{"compound": "NiTe₃", "space_group": "P-3m1", "system": "compare: mixture", "method": "PBEsol against the same mixture relaxed again", "E(compound) − E(competing-phase mixture) in PBEsol [meV/atom]": 59}
{"compound": "Ti₂C (dititanium carbide)", "space_group": "P-3m1", "system": "compare: mixture", "method": "PBEsol against the same mixture relaxed again", "E(compound) − E(competing-phase mixture) in PBEsol [meV/atom]": 56}
{"compound": "Cu₃VO₄ (copper(I) vanadate)", "space_group": "I-42m", "system": "compare: mixture", "method": "PBEsol against the same mixture relaxed again", "E(compound) − E(competing-phase mixture) in PBEsol [meV/atom]": 44}
{"compound": "Ta₆W₅Sn₂", "space_group": "P4/mmm", "system": "compare: mixture", "method": "PBEsol against the same mixture relaxed again", "E(compound) − E(competing-phase mixture) in PBEsol [meV/atom]": 29}
{"compound": "TaRu₃C", "space_group": "Pm-3m", "system": "compare: mixture", "method": "PBEsol against the same mixture relaxed again", "E(compound) − E(competing-phase mixture) in PBEsol [meV/atom]": 181}